DFT results

interstitial O near the a-SiO2/a-InGaZnO4 interface, 5.7 Å inside amorphous InGaZnO4 from interface 1, coordinated by 1 In, 1 O and 1 Zn in the +2 charge state and by 2 Ga, 1 In and 1 Zn in the -2 state
functional: TASK
remark: one site in one model; the defect moves or rebonds away from this site; its depth differs with its charge; the same calculation in HSE06 missed its lab check
disproportionation energy U_eff for 2 D^q → D^(q+1) + D^(q−1), q = 0: 0.87 eV

Si vacancy near the interface of SiO2 on the (1-100) face of 4H-SiC, 3.8 Å past interface 2 into 4H-SiC, position bonded to 4 carbon atoms
functional: TASK
remark: one site in one model; the same calculation in HSE06 missed its lab check
disproportionation energy U_eff for 2 D^q → D^(q+1) + D^(q−1), q = -2: 0.54 eV
disproportionation energy U_eff for 2 D^q → D^(q+1) + D^(q−1), q = -3: 0.48 eV

interstitial O near the a-Al2O3/a-InGaZn4O7 interface, site in a-Al2O3 at 0.1 Å from interface no. 1, bound to 2 O in the +2 state and to 2 Al plus 3 Zn in the -2 state
functional: r²SCAN
remark: one site in one model; not converged with the cell's size; its depth differs with its charge; the same calculation in HSE06 missed its lab check
disproportionation energy U_eff for 2 D^q → D^(q+1) + D^(q−1), q = +1: 0.24 eV

amorphous Ga2O3 containing an O_i defect, site where the 0 charge state forms a peroxide anion, each O coordinated to two Ga, at 1.95 and 1.97 Å for one O and 1.91 and 2.03 Å for the other
functional: HSE06 (relaxed in HSE06)
remark: a learned potential made the glass; not checked against measurements, and a related check on crystals missed; one site in one model; includes a lasting rearrangement of the glass
defect correlation energy U_eff: -0.71 eV

an O vacancy near the interface of amorphous SiO2 on β-Ga2O3(-201), 0.9 Å into the β-Ga2O3 from interface 2, at a site bonded to 3 Ga
functional: TASK
remark: one site in one model; not converged with the cell's size; the same calculation in HSE06 missed its lab check
disproportionation energy U_eff for 2 D^q → D^(q+1) + D^(q−1), q = +1: -0.89 eV

Al vacancy near the interface of pseudomorphic Al0.25Ga0.75N on GaN(0001), d = 4.2 Å from interface 1 into Al0.25Ga0.75N, the Ga face (0001) of GaN against Al0.25Ga0.75N, 4-fold N coordination
functional: TASK
remark: one site in one model; a broken-symmetry spin state; the same calculation in HSE06 missed its lab check
disproportionation energy U_eff for 2 D^q → D^(q+1) + D^(q−1), q = 0: 0.87 eV

Zn replacing Al near the interface of an amorphous Al2O3 layer on amorphous InGaZnO4, 0.0 Å deep in the a-InGaZnO4 layer measured from interface 1, bonded to 5 O
functional: r²SCAN
remark: one site in one model; involves a charge at which the stack's own anions bond to each other; the same calculation in HSE06 missed its lab check
disproportionation energy U_eff for 2 D^q → D^(q+1) + D^(q−1), q = 0: 0.10 eV

C interstitial near the Al2O3/4H-SiC(0001) interface, 4.0 Å inside the a-Al2O3 layer from interface 2, the (000-1) C face of 4H-SiC, (1 Al, 2 O) bonding in the +2 charge state, 5 Al in the -4 charge state
functional: TASK
remark: one site in one model; includes a wider rearrangement of the stack; not converged with the cell's size; its depth differs with its charge; the same calculation in HSE06 missed its lab check
disproportionation energy U_eff for 2 D^q → D^(q+1) + D^(q−1), q = 0: 3.63 eV
disproportionation energy U_eff for 2 D^q → D^(q+1) + D^(q−1), q = -1: -2.09 eV
disproportionation energy U_eff for 2 D^q → D^(q+1) + D^(q−1), q = -2: 0.60 eV

interstitial H near the a-HfO2/a-SiO2 interface, amorphous HfO2 layer, 1.8 Å away from interface 1, bonded to 1 oxygen when the charge is +1 and to 2 hafnium when it is -1
functional: TASK
remark: one site in one model; the H stays a proton, with its electrons on the stack's own atoms; not converged with the cell's size; its depth differs with its charge; the same calculation in HSE06 missed its lab check
disproportionation energy U_eff for 2 D^q → D^(q+1) + D^(q−1), q = 0: -2.31 eV

silicon vacancy close to the Si(001)/HfO2 interface, 3.0 Å into the Si from interface 2, the lower (001) face of Si against HfO2, at a site bonded to 4 Si
functional: HISS
remark: one site in one model; a nearby site is lower; a lower state of another sort isn't counted; not converged with the cell's size; a broken-symmetry spin state; the same calculation in HSE06 missed its lab check
disproportionation energy U_eff for 2 D^q → D^(q+1) + D^(q−1), q = +1: 0.25 eV
disproportionation energy U_eff for 2 D^q → D^(q+1) + D^(q−1), q = 0: 0.71 eV

oxygen interstitial (O_i) in amorphous In-Ga oxide with In:Ga = 1:5, at a site where it rests at charge 0 as a peroxide ion, with O bonded to Ga at 1.86 Å, Ga at 2.35 Å, and O bonded to Ga at 2.04 Å, Ga at 2.19 Å, In at 2.32 Å
functional: HSE
remark: a learned potential made the glass; not checked against measurements, and a related check on crystals missed; a single hole may be bound too weakly; one site in one model; includes a lasting rearrangement of the glass
defect correlation energy U_eff: -0.89 eV

interstitial O in amorphous Ga-Zn oxide (Ga:Zn = 5:1), at a site where it rests at charge 0 as a peroxide ion, with O bonded to Ga at 2.00 Å, Zn at 2.32 Å, and O bonded to Ga at 1.89 Å, Ga at 1.93 Å
functional: DD-PBE0
remark: a learned potential made the glass; not checked against measurements, and a related check on crystals missed; a single hole may be bound too weakly; one site in one model
defect correlation energy U_eff: -0.41 eV

an N vacancy near the interface of Si3N4 on the polar faces of GaN, 6.0 Å into the GaN from interface 2, the N face, (000-1), of GaN against Si3N4, at a site bonded to 4 Ga
functional: HSE
remark: one site in one model; this method missed its lab check
disproportionation energy U_eff for 2 D^q → D^(q+1) + D^(q−1), q = +2: -0.06 eV
disproportionation energy U_eff for 2 D^q → D^(q+1) + D^(q−1), q = +1: 2.55 eV
disproportionation energy U_eff for 2 D^q → D^(q+1) + D^(q−1), q = 0: 0.09 eV

Ge vacancy near the SiO2/Si0.75Ge0.25(110) interface (Si0.75Ge0.25 strained to Si), 4.6 Å deep in Si0.75Ge0.25, measured from interface 2, 4-fold coordinated by Si
functional: HISS
remark: one site in one model; a nearby site is lower; a lower state of another sort isn't counted; includes a wider rearrangement of the stack; the carrier is trapped on other atoms nearby; its rebonding leaves an atom further out short of a bond; the same calculation in HSE06 missed its lab check
disproportionation energy U_eff for 2 D^q → D^(q+1) + D^(q−1), q = -1: -3.14 eV

nitrogen substituting for oxygen in amorphous InGaZnO4 generated with a cooling rate of 270 K/ps, fourfold oxygen site, bonds of 1.87 and 1.92 Å to Ga, 2.18 Å to In and 2.22 Å to Zn before defect formation
functional: HSE
remark: a learned potential made the glass; not checked against measurements, and a related check on crystals missed; a single hole may be bound too weakly; one site in one model; may include the glass's own relaxation; includes a lasting rearrangement of the glass
defect correlation energy U_eff: -0.41 eV

an O vacancy near the interface of amorphous Al2O3 on monolayer WSe2, 2.1 Å into the amorphous Al2O3 from interface 1, at a site bonded to 3 Al
functional: HISS
remark: one site in one model; not converged with the cell's size; a lower structure may be missing; the same calculation in HSE06 missed its lab check
disproportionation energy U_eff for 2 D^q → D^(q+1) + D^(q−1), q = +1: -0.80 eV